Computed values

Calculations on PrHfF7 (P21) with r2SCAN yield a bulk modulus of 49 GPa.
With r2SCAN+rVV10, we obtain for Sc2SiTe4 (C2/m) a bulk modulus of 43 GPa.
With r2SCAN+rVV10, we obtain for CdSc2O4 (Fd-3m) a bulk modulus of 160 GPa.
Calculations on trimanganese carbide (Mn3C) (Pnma) with r2SCAN yield a bulk modulus of 116 GPa.
With r2SCAN+rVV10, we obtain for Ga2SnBi2 (I4/mmm) a bulk modulus of 55 GPa.
With r2SCAN+U, we obtain for Mn3Al2O8 (C2/m) a bulk modulus of 183 GPa.
With r2SCAN, we obtain for LiYAg2Sb2 (P-3m1) a bulk modulus of 66 GPa.
With r2SCAN, we obtain for ordered ScSe0.8S0.2 (R-3m) a bulk modulus of 91 GPa.
With r2SCAN, we obtain for Pm3Tm (P63/mmc) a bulk modulus of 36 GPa.
With r2SCAN+U, we obtain for CaMnSnO4 (Pmc21) a bulk modulus of 146 GPa.
Calculations on ZnInAlS4 (I-4) with r2SCAN yield a bulk modulus of 45 GPa.
With r2SCAN, we obtain for CdInAsS (Pmn21) a bulk modulus of 58 GPa.
Calculations on K4Ta3NbO12 (R-3m) with r2SCAN yield a bulk modulus of 206 GPa.
Calculations on MAX-phase Ti2GaN with PBEsol yield a bulk modulus of 172 GPa. Measurements on Ti2GaN (P63/mmc) find a bulk modulus of 189 GPa (anvil cell compression).
With r2SCAN+U, we obtain for Fe10O11 (P-1) a bulk modulus of 164 GPa.
With r2SCAN+U, we obtain for CaMn2SnO6 (P21) a bulk modulus of 186 GPa.
With r2SCAN, we obtain for spinel Dy2MgS4 a bulk modulus of 68 GPa.
With r2SCAN, we obtain for Cr2TiTe4 (C2/m) a bulk modulus of 55 GPa.
With r2SCAN, we obtain for ZrTe2O8 (C2/c) a bulk modulus of 155 GPa.
Calculations on GeSeS (P21/c) with r2SCAN+D4 yield a bulk modulus of 16 GPa.
With r2SCAN+rVV10, we obtain for ZnInGaTe4 (I-4) a bulk modulus of 35 GPa.
Calculations on Sn5Te6 (R-3m) with r2SCAN+rVV10 yield a bulk modulus of 36 GPa.
With r2SCAN+rVV10, we obtain for Ba6Rh2Ag (C2/m) a bulk modulus of 13 GPa.
With r2SCAN+rVV10, we obtain for Sr2ZnAl (Amm2) a bulk modulus of 30 GPa.